reaction NbOCl(g) + e⁻ → NbCl⁺(g) + O(g) + 2e⁻; ωB97M-V//ωB97X-D3(BJ) (remark: not checked against measurements); thermochemical threshold at 0 K: 14.58 eV
ion-pair production in the gas phase (e + AsCl$_{2}$(NCO) → AsCl$_{2}$⁺ + NCO⁻ + e); PBE0-D3(BJ)//ωB97X-D3(BJ) (remark: not checked against measurements); thermochemical threshold at 0 K: 8.47 eV
gas-phase dissociative electron attachment e⁻ + SiCp → Si + Cp⁻; r²SCAN-D4//ωB97X-D3(BJ) (remark: not checked against measurements); thermochemical threshold at 0 K: 1.37 eV
the gas-phase dissociative electron attachment e⁻ + MgHCl → MgCl + H⁻; r²SCAN-D4//ωB97X-D3(BJ) (remark: not checked against measurements); thermochemical threshold at 0 K: 2.13 eV
the gas-phase dissociative electron attachment e⁻ + Mn(OH)(CO)3 → Mn(CO)3 + OH⁻; B2GP-PLYP-D3(BJ)//ωB97X-D3(BJ) (remark: not checked against measurements; the double hybrid and the other functionals disagree; spin-contaminated); thermochemical threshold at 0 K: 3.44 eV
the gas-phase dissociative ionization e⁻ + SiMe2(OEt)2 → SiMe2(OEt) + OEt⁺ (rearranged) + 2 e⁻; ωB97M-V//ωB97X-D3(BJ) (remark: not checked against measurements); thermochemical threshold at 0 K: 11.48 eV
gas-phase electron-impact dissociative ionization W(CF$_{3}$)Cl$_{5}$ + e⁻ → CF$_{3}$⁺ + WCl$_{5}$ + 2e⁻; ωB97M-V//ωB97X-D3(BJ) (remark: not checked against measurements); thermochemical threshold at 0 K: 9.72 eV
the gas-phase dissociative ionization e⁻ + ScH(vinyl)2 → Sc(vinyl)2 + H⁺ + 2 e⁻; PBE0-D3(BJ)//ωB97X-D3(BJ) (remark: not checked against measurements); thermochemical threshold at 0 K: 16.68 eV